1. Re (P6_3/mmc), vacancy-mediated migration of Ir, occupying the Re lattice site, associated with a missing Re atom: r²SCAN net atomic charge of Ir from Bader analysis, lowest-energy state -0.81 e, magnetic moment of Ir in the lowest-energy state 0 μ_B, relaxation volume in the lowest-energy state -5.6 Å3, shortest Ir-Re distance in the lowest-energy state 2.71 Å